Calculations on ordered Sr2Sb0.75As0.25 [Amm2] with DFT-r2SCAN yield a mean distance from As to its 9 nearest neighbours of 3.461 Å.